{"formula": "CuCr2S3Cl", "sg": "R-3m", "xc": "DFT (r2SCAN)", "net spin moment [Bohr magnetons per atom]": 0.9, "expt.": "CuCr2S3Cl (spinel, Fd-3m): saturation moment per atom 0.734 μB"}
{"formula": "tetragonal CoMnO4", "sg": "P-42_1m, #113", "xc": "DFT (r2SCAN)", "net spin moment [Bohr magnetons per atom]": 0.0}
{"formula": "monoclinic Rb2CuBr6", "sg": "C2/c, #15", "xc": "DFT (r2SCAN)", "net spin moment [Bohr magnetons per atom]": 0.0}
{"formula": "BaMnFeAs2", "sg": "I-4m2", "xc": "DFT-PBEsol", "net spin moment [Bohr magnetons per atom]": 0.2}
{"formula": "orthorhombic Rb2AgVTe4", "sg": "Fddd, #70", "xc": "DFT-PBE", "net spin moment [Bohr magnetons per atom]": 0.0}
{"formula": "cubic Ba2AuAs", "sg": "Fm-3m, #225", "xc": "DFT-PBE", "net spin moment [Bohr magnetons per atom]": 0.0}
{"formula": "orthorhombic Zr3Ge", "sg": "Cmcm, #63", "xc": "DFT (r2SCAN)", "remark": "the magnetic order is undecided", "net spin moment [Bohr magnetons per atom]": 0.1}
{"formula": "orthorhombic potassium arsenite", "sg": "Pbcm, #57", "xc": "DFT (r2SCAN)", "net spin moment [Bohr magnetons per atom]": 0.0}
{"formula": "tetragonal BaNi2P4", "xc": "r2SCAN+rVV10", "net spin moment [Bohr magnetons per atom]": 0.0}
{"formula": "Rh2Ga", "sg": "P-62m", "xc": "DFT-PBE", "net spin moment [Bohr magnetons per atom]": 0.0}
{"formula": "tetragonal Cs2LiAgCl6", "sg": "I4/mmm, #139", "xc": "r2SCAN+rVV10", "net spin moment [Bohr magnetons per atom]": 0.0}
{"formula": "orthorhombic Mo3Fe9Ga4Al2", "sg": "Pmmn, #59", "xc": "DFT (LDA)", "net spin moment [Bohr magnetons per atom]": 0.0}
{"formula": "rhombohedral Ag3LuTe3", "sg": "R-3c, #167", "xc": "r2SCAN+rVV10", "net spin moment [Bohr magnetons per atom]": 0.0}
{"formula": "orthorhombic NaCaNi2F7", "sg": "Imma, #74", "xc": "r2SCAN+U", "net spin moment [Bohr magnetons per atom]": 0.0}
{"formula": "monoclinic Rb2Gd4Cu4S9", "sg": "C2/m, #12", "xc": "DFT (r2SCAN)", "net spin moment [Bohr magnetons per atom]": 0.0}
{"formula": "Ruddlesden–Popper SrGd2Fe2O7", "sg": "P4_2/mnm, #136", "xc": "hybrid DFT (HSE06)", "net spin moment [Bohr magnetons per atom]": 0.0}